{"formula": "RbScIn2Br6", "sg": "R-3", "xc": "r2SCAN+rVV10", "calculated least direct gap [eV]": 2.92}
{"formula": "BiCdF6", "sg": "P-31c", "xc": "DFT-r2SCAN", "calculated band gap [eV]": 0.1}